Calculated properties

ScGeSbTe4 (space group Cm) by r²SCAN -> ΔE_f -0.46 eV atom⁻¹
Fe₉Al₈In₄ (space group P1) by PET-OMat-S (machine-learned potential) -> ΔE_f -0.13 eV atom⁻¹
Ba₂La₄Sb₃O₂ (space group I4/mmm) by WC -> ΔE_f -1.83 eV atom⁻¹
Zr₈Sn (space group I4/mmm) by r²SCAN -> ΔE_f -0.17 eV atom⁻¹
Mg₃PtAl₃Ge₂ (space group P6̄2m) by HSE06 (remark: doubtful: it includes the strain energy of another functional's geometry) -> ΔE_f -0.52 eV atom⁻¹
LaTlI (space group P3̄m1), atomically thin sheet, 1 layer by LDA -> ΔE_f -1.16 eV atom⁻¹
Hf₂In₅ (space group P4/mbm) by r²SCAN -> ΔE_f -0.25 eV atom⁻¹
Ti3VTe8 (space group R-3m) by r2SCAN+D3(BJ) -> ΔE_f -0.71 eV atom⁻¹